Simulation summary

At the r2SCAN on HSE06 geometries level, Sc replacing Hf neighboring a Cu interstitial defect in monoclinic hafnia (charge +1, spin 1/2, about C1 symmetry, nucleus: Sc with 7 O at 2.05 to 2.33 Å and 1 Cu at 2.51 Å, part of the defect, 2.51 Å from the atom with the most spin) (remark: not checked against measurements) shows a nuclear quadrupole coupling constant of ⁴⁵Sc of 11.7 MHz. At the r2SCAN on HSE06 geometries level, C replacing O neighboring Sc replacing Hf in HZO (#7) (polar orthorhombic phase, Hf and Zr in alternate (001) planes, charge 0, spin 1/2, on the O site with 2 Hf and 1 Zr at a mean 2.11 Å, about C1 symmetry, nucleus: Sc with 6 O at 2.03 to 2.28 Å and 1 C at 2.26 Å, part of the defect, 2.26 Å from the atom with the most spin) (remark: not checked against measurements; this charge is never the stable one) shows a nuclear quadrupole coupling constant of ⁴⁵Sc of 24.7 MHz. At the r2SCAN on HSE06 geometries level, Sc on C's site in C (Fd-3m) (charge 0, spin 1/2, about Cs symmetry, nucleus: Sc with 12 C at 1.86 to 2.64 Å, part of the defect, 1.86 Å from the atom with the most spin) (remark: not checked against measurements) shows a nuclear quadrupole coupling constant of ⁴⁵Sc of 13.5 MHz. At the DD-PBE0 on HSE06 geometries level, Sc replacing Mg in magnesia (#225) (charge 0, spin 1/2, about D4h symmetry, nucleus: Sc with 6 O at 2.14 to 2.21 Å, part of the defect and with the most spin) (remark: not checked against measurements) shows a nuclear quadrupole coupling constant of ⁴⁵Sc of -10.6 MHz.